DFT results

Q: What does r2SCAN give for CaAuGa (Pnma) (+1.8% shear strain between [001] and [100])?
A: The avg. NN distance rNN is 2.785 Å, the smallest first-neighbour distance of calcium is 3.064 Å and the longest Ca–neighbour distance in the first coordination sphere is 3.829 Å.

Task: estimate the r2SCAN result for orthorhombic CaO4Sc2 (#62) (applied [100]–[010] shear of +3.6%).
Answer: avg. NN distance rNN 2.137 Å, smallest first-neighbour distance of scandium 2.060 Å and longest Sc–neighbour distance in the first coordination sphere 2.186 Å

Task: estimate the PBEsol result for In5Ga3Te8 (Pm) (+1.5% biaxial strain in the (001) plane, other dimensions held).
Answer: avg. NN distance rNN 2.809 Å, smallest first-neighbour distance of tellurium 2.707 Å and longest Te–neighbour distance in the first coordination sphere 3.504 Å

Task: estimate the HSE06+D3 result for monoclinic C4H4N8O2 (#14) (uniaxial strain ∥ [001]: +2.4%, transverse dimensions constant).
Answer: avg. NN distance rNN 1.167 Å, smallest first-neighbour distance of nitrogen 1.020 Å and longest N–neighbour distance in the first coordination sphere 1.408 Å

Q: What does PBEsol give for monoclinic S3Sn4Te (#15) (using the Pb4S3Te cell parameters)?
A: The avg. NN distance rNN is 2.785 Å and the mean bond length between the Sn site and its 6 nearest neighbours is 3.027 Å.

Q: What does r2SCAN give for TiMnCrO6 (P312) (+1.2% shear strain between [0001] and [1-100]) (remark: not the ground state; doubtful: the cells may differ in a second way, such as a distortion that only some of them made, so their differences needn't come from the stated change)?
A: The avg. NN distance rNN is 1.875 Å, the smallest first-neighbour distance of titanium is 1.920 Å and the longest Ti–neighbour distance in the first coordination sphere is 2.081 Å.

Task: estimate the r2SCAN result for orthorhombic Pb5S7Sn2 (#71) (using the Pb5Sn2Se7 cell parameters).
Answer: avg. NN distance rNN 3.020 Å and mean bond length between the S site and its 6 nearest neighbours 3.069 Å

Q: What does HSE06 give for trigonal CsKSeTe (#156) (uniaxial strain ∥ [11-20]: +2.4%, transverse dimensions constant)?
A: The avg. NN distance rNN is 3.099 Å, the smallest first-neighbour distance of tellurium is 2.589 Å and the longest Te–neighbour distance in the first coordination sphere is 2.589 Å.

Task: estimate the r2SCAN result for tetragonal AlGaTe2 (#129) (-1.5% (001) biaxial strain, out-of-plane dimension fixed).
Answer: avg. NN distance rNN 2.866 Å, smallest first-neighbour distance of aluminum 2.847 Å and longest Al–neighbour distance in the first coordination sphere 2.917 Å

Q: What does r2SCAN give for cubic NZn (#216) (using the CoN cell parameters)?
A: The avg. NN distance rNN is 1.827 Å and the mean bond length between the Zn site and its 4 nearest neighbours is 1.827 Å.

Q: What does PBEsol give for tetragonal CoIr2W (#139) (↑↑↓↓ spin order)?
A: The avg. NN distance rNN is 2.667 Å.

Q: What does r2SCAN give for tetragonal Ir6ScV (#123) (applied [100]–[001] shear of +1.5%)?
A: The avg. NN distance rNN is 2.674 Å, the smallest first-neighbour distance of scandium is 2.747 Å and the longest Sc–neighbour distance in the first coordination sphere is 2.804 Å.

Task: estimate the PBEsol result for monoclinic Al2LaPt (#11) (using the LaPtSn2 cell parameters).
Answer: avg. NN distance rNN 2.791 Å and average distance from the Al site to its first coordination shell 2.682 Å

Task: estimate the r2SCAN result for hexagonal CuS7Sc3Si (#173) (applied [1-100]–[11-20] shear of +1.12%).
Answer: avg. NN distance rNN 2.249 Å, smallest first-neighbour distance of copper 2.174 Å and longest Cu–neighbour distance in the first coordination sphere 2.178 Å

Q: What does r2SCAN give for rhombohedral Hf2N3Zr2 (#160) (uniaxial strain ∥ [0001]: +1.6%, transverse dimensions constant)?
A: The avg. NN distance rNN is 2.268 Å, the smallest first-neighbour distance of nitrogen is 2.228 Å and the longest N–neighbour distance in the first coordination sphere is 2.314 Å.

Q: What does r2SCAN give for cubic CaF6Ti (#225) (using the CaWF6 cell parameters)?
A: The avg. NN distance rNN is 1.946 Å and the mean bond length between the Ti site and its 6 nearest neighbours is 1.891 Å.

Task: estimate the r2SCAN result for anti-CdI2-type Ti2O (P-3m1) (+6.75% shear strain between [0001] and [1-100]).
Answer: avg. NN distance rNN 2.122 Å, smallest first-neighbour distance of titanium 2.122 Å and longest Ti–neighbour distance in the first coordination sphere 2.184 Å

Q: What does r2SCAN give for monoclinic Cu4ScSr2YZn4 (#12) (using the Sr2YScAu4Zn4 cell parameters)?
A: The avg. NN distance rNN is 2.768 Å.

Q: What does r2SCAN give for tetragonal CoPtSi (#129) (uniaxial strain ∥ [001]: -2.25%, transverse dimensions constant)?
A: The avg. NN distance rNN is 2.271 Å, the smallest first-neighbour distance of silicon is 2.239 Å and the longest Si–neighbour distance in the first coordination sphere is 2.635 Å.

Task: estimate the PBEsol result for cubic Ni3Sn (#221) (using the Ni3Fe cell parameters).
Answer: avg. NN distance rNN 2.465 Å and mean bond length between the Sn site and its 12 nearest neighbours 2.465 Å

Task: estimate the r2SCAN result for monoclinic CdCs2HSb (#11) (using the Cs2CdAsH cell parameters).
Answer: avg. NN distance rNN 2.537 Å and mean bond length between the Sb site and its 2 nearest neighbours 2.720 Å

Q: What does PBEsol give for triclinic CdO3Ti (#2) (using the CuTiO3 cell parameters)?
A: The avg. NN distance rNN is 1.892 Å and the mean bond length between the Cd site and its 4 nearest neighbours is 2.137 Å.

Q: What does r2SCAN give for tetragonal Cd2InLaSi (#107) (using the Mg2LaInSi cell parameters)?
A: The avg. NN distance rNN is 2.816 Å and the mean bond length between the Cd site and its 8 nearest neighbours is 2.981 Å.

Task: estimate the r2SCAN result for tetragonal Pd8Tl (#139) (using the Pd8Al cell parameters).
Answer: avg. NN distance rNN 2.716 Å and mean bond length between the Tl site and its 12 nearest neighbours 2.775 Å